DFT results

Within r²SCAN, a (100)-oriented surface of Sc5PSe4 [I4/m] (17.0-Å-thick slab) is found to have a N(E) within ~0.2 eV of E_F of 0.591 states/eV per atom. A (010)-oriented surface of VMo4 [C2/m] (6.6-Å-thick slab) was studied in rev-vdW-DF2, where its N(E) within ~0.2 eV of E_F equals 1.139 states/eV per atom. Within GGA-PBEsol, a (100)-oriented surface of NiNbGe2 [P4/nmm] (11.0-Å-thick slab) is found to have a N(E) within ~0.2 eV of E_F of 0.849 states/eV per atom and a max. atomic spin moment m_s of 0.000 Bohr magnetons. A (10-10) film of Sc3As2S (≈10-Å-thick layer, film plane {211} in the underlying cubic frame, outermost Sc exchanged for In) was studied in EV93, where its N(E) within ~0.2 eV of E_F equals 0.178 states/eV per atom. The (100) surface of Sc5GeTe5 [C2/m] (18.1 Å film) was studied in SG4, where its N(E) within ~0.2 eV of E_F equals 0.401 states/eV per atom. A (001)-oriented surface of HfTi2Sb [Cmcm] (5.9-Å-thick slab) was studied in r²SCAN+SOC, where its N(E) within ~0.2 eV of E_F equals 1.344 states/eV per atom. The (001) surface of MnSi2 [I4/mmm] (14.6 Å film) was studied in LDA (VWN), where its N(E) within ~0.2 eV of E_F equals 0.912 states/eV per atom. Within r²SCAN+SOC, SrPt2InSb [P2_1/m] is found to have a N(E) within ~0.2 eV of E_F of 0.497 states/eV per atom.